First-principles data

Crystal, Symmetry, Case, Theory, Remark, Quadrupole coupling eQVzz/h of ²⁷Al [MHz], Net spin on the atom (in its Voronoi cell) [electrons]
sapphire (Al2O3), -, "H_{i}-H_{i} associate, charge +1, spin 1/2, about C1 symmetry, nucleus: Al with 6 O at 1.90 to 1.93 Å and 1 H at 1.98 Å, 1.98 Å from the atom with the most spin", DD-PBE0 on HSE06 geometries, this charge is never the stable one, 0.24, -0.002
wurtzite AlN, P63mc, "interstitial C, charge +3, spin 1/2, about C3v symmetry, nucleus: Al with 4 N at 1.86 to 2.01 Å, 2.45 Å from the atom with the most spin, mean of 3 alike", r2SCAN on HSE06 geometries, "this charge is never the stable one; a lower, rearranged state exists", 13.6, 0.017